Within r2SCAN, LaMg4Zn2 [Cmmm] is found to have a bulk modulus of 48 GPa.

Within r2SCAN, intermetallic YMgCd [P-62m, no. 189] is found to have a bulk modulus of 55 GPa.

Within r2SCAN, NaInNbP3O12 [R-3, no. 148] is found to have a bulk modulus of 72 GPa.

the strontium indium germanide Sr3In2Ge [Cmcm, no. 63] was studied in r2SCAN, where its bulk modulus equals 33 GPa.

Tb5As4S [I4/m, no. 87] was studied in r2SCAN, where its bulk modulus equals 86 GPa.

Within r2SCAN+rVV10, the yttrium silver telluride YAgTe2 [P-42_1m, no. 113] is found to have a bulk modulus of 47 GPa.

NaMnAsO4 [Pnma] was studied in r2SCAN+U, where its bulk modulus equals 84 GPa.

the rubidium lutetium cadmium telluride RbLuCdTe3 [Cmcm, no. 63] was studied in r2SCAN+rVV10, where its bulk modulus equals 23 GPa.

BiSc3(BO3)4 [R32] was studied in r2SCAN, where its bulk modulus equals 162 GPa.

CdSe2O5 [C2/c] was studied in r2SCAN, where its bulk modulus equals 37 GPa.

Within r2SCAN+rVV10, Cu2ZrSe3 [C2/m] is found to have a bulk modulus of 57 GPa.

the scandium titanium nitride Sc3TiN4 [Cmmm, no. 65] was studied in PBEsol, where its bulk modulus equals 235 GPa.